DFT results

compound	symmetry	system	functional	remark	result
orthorhombic HfAl	Cmcm, No. 63	point defect V<sub>Hf</sub>	DFT (r2SCAN)	not checked against measurements; a lower path may exist; uses lower magnetic states in which it wasn't relaxed	ΔV<sub>m</sub> (b axis) 1.0 Å³; Vineyard prefactor for migration along b 29 THz; unstable-mode frequency (magnitude) at the saddle point for diffusion along the b axis 2.8 THz
diamond cubic Si	Fd-3m, No. 227	point defect C<sub>Si</sub>, charge 0, atom: Si with 1 C at 2.02 Å and 3 Si at 2.40 Å, 2.0 Å from the defect	HSE06 ΔSCF on r2SCAN geometries	such values missed their lab check; one k-point can split like atoms by about 0.3 eV; the frozen core may make Si's shifts 10 to 20% too large; r2SCAN's shift here is over 100% off that measured for like bonds	Si 2p binding energy shift with respect to the pristine bulk 0.66 eV
the intermediate in the aqueous oxidation of the Si-Ge bond of SiH2(GeH3)-GeH3 (a cluster model of SiGe) by H2O2	-	3 further explicit waters, etchant at 1 mol/L, multistep oxidation; at this point: adduct	B3LYP-D4/C-PCM	-	distance between the central Si and the leaving Ge 2.406 Å; Si–O bond distance (new bond) 2.078 Å; new bond–leaving group bond angle 83 degrees
amorphous InGaZnO<sub>4</sub> quenched at 270 K/ps	-	In atom (with a share of the trapped electrons; neighbours O at 2.07, 2.09 and 2.26 Å; nearest metal Ga at 2.63 Å; 3.97 Å from the defect) at interstitial H (charge -1; as a hydroxyl; nearest metals Ga at 2.2 Å, Ga at 2.3 Å, Ga at 2.6 Å, Zn at 2.7 Å and Ga at 2.8 Å)	HSE06 on r2SCAN geometries	such values missed their lab check, which had only other elements; a learned potential made the glass; metals trap two of the electrons, and in HSE06 such forms are almost never as stable as charge +1; includes a lasting rearrangement of the glass; the sign means little, as η is near 1	¹¹⁵In NQCC (C_Q) 437 MHz; asymmetry η<sub>Q</sub> of the quadrupole coupling tensor 0.94